Task: estimate the optPBE-vdW result for the (0 1 0) face of KAuSe (space group Cmcm) (16.3 Å thick).
Answer: conduction band minimum below the vacuum level 2.7 eV

Task: estimate the vdW-DF2 result for a neutral Sn vacancy (VSn) (site 1 of 6) in ordered Sn0.6Ge0.1Si0.3 (space group R3m) (30-atom cell, chemical potentials of the pure elements) (remark: doubtful: it includes the strain energy of another functional's geometry).
Answer: E_form 1.7 eV

Task: estimate the DD-RSH-CAM result for Sn4S6SeTe (space group Cm).
Answer: computed largest Eg near the Fermi energy 1.141 eV and computed ε(lowest unoccupied) − ε(highest occupied) 1.141 eV

Task: estimate the r²SCAN result for the (1 0 0) face of MgTiIrPt (space group I-4m2) (6.2 Å thick).
Answer: surface formation energy 2.1 J/m2

Q: What does GGA-PBEsol give for a neutral Ti vacancy (VTi) in Ti2NbAl9 (space group I4/mmm) (48-atom cell, chemical potentials of the pure elements)?
A: The E_form is 2.6 eV.

Task: estimate the GGA-PBEsol result for ordered Ba0.2Sr0.8O (space group C2/m).
Answer: direction-averaged hole mass mh (harmonic mean) 1.412 mₑ, G_VRH 52.96 GPa, E_Hill 132.5 GPa, Poisson's ratio (Voigt–Reuss–Hill average) 0.251 and longitudinal acoustic velocity (polycrystalline average) 5.450 km/s

Task: estimate the TM result for a neutral Li interstitial in NaLiY2F8 (space group Cmcm) (24-atom cell, from the pure elements) (remark: doubtful: it includes the strain energy of another functional's geometry).
Answer: E_form 1.1 eV

Q: What does HSE give for YPt2Al (space group R-3m)?
A: The mean density of states in a window of roughly ±0.2 eV centred on EF is 0.419 states/eV per atom and the mean Fermi velocity ⟨vF⟩ is 7.388 10⁵ m/s.